Simulation summary

According to PBEsol, In4AlAs5 [R3m] has a formation energy of -0.23 eV/atom.
At the vdW-DF3-opt2 level, H4SnP2F2 [C2/m] (remark: doubtful: it includes the strain energy of another functional's geometry) shows a formation energy of -0.65 eV/atom.
According to LDA, CaBi2SnO6 [R3] has a formation energy of -2.03 eV/atom.
According to BEEF-vdW, Ca2Pd4SiGeSb2 [Amm2] has a formation energy of -0.67 eV/atom.
At the LDA level, WTa2Pt [P4/mmm] shows a formation energy of -0.29 eV/atom.
According to PBEsol, B3AlN2As2 [Cm] has a formation energy of -0.24 eV/atom.
At the r²SCAN+rVV10 level, PdTeIBr [P21/m] (remark: doubtful: it includes the strain energy of another functional's geometry) shows a formation energy of -0.52 eV/atom.
According to HSE06, TiNbVBi [I4/mmm] has a formation energy of -0.02 eV/atom.
According to vdW-DF3-opt1, TiW2 [Fd-3m] (remark: doubtful: it includes the strain energy of another functional's geometry) has a formation energy of 0.04 eV/atom.
According to r²SCAN, Zr2NbAu [P4/mmm] has a formation energy of -0.31 eV/atom.
According to rVV10, HfSnPtSe3S3 [P1] has a formation energy of -0.70 eV/atom.
At the MACE-MPA-0 (machine-learned potential) level, Cu3Ir4Si2 [P-3m1] shows a formation energy of -0.25 eV/atom.
At the LDA level, Hf2Mo [I4/mmm] shows a formation energy of -0.04 eV/atom.
According to rVV10, La3Rh2In3 [P-62m] (remark: doubtful: it includes the strain energy of another functional's geometry) has a formation energy of -0.63 eV/atom.
According to LDA, In2GaAl3P6 [P31m] has a formation energy of -0.43 eV/atom.
According to r²SCAN, Pd2AgSn2 [P3m1] has a formation energy of -0.34 eV/atom.
According to PBEsol, AlCo3Pt2 [P2/m] has a formation energy of -0.20 eV/atom.
At the PBEsol level, Cu2GaAlSeS3 [P1] shows a formation energy of -0.68 eV/atom.
According to r²SCAN+D3(BJ)-ATM, Mg2Cu3Bi [R-3m] has a formation energy of 0.04 eV/atom.
According to HSE06, Ba3La [Pmm2] has a formation energy of 0.18 eV/atom.
At the r²SCAN level, Pb2Sn2Se2STe [Pmmm] shows a formation energy of -0.48 eV/atom.
According to PBEsol, Ti2InO [P63/mmc] has a formation energy of -1.42 eV/atom.
At the SevenNet-l3i5 (machine-learned potential) level, CaCdPH [R-3m] shows a formation energy of -0.56 eV/atom.
According to HSE06, CsNbO3 [P4mm] has a formation energy of -2.58 eV/atom.